EAM (force field) gives the (010) face of monoclinic Co3Al4 (space group Cm, no. 8) (5.4 Å film) a surface formation energy of 1.50 J m-2.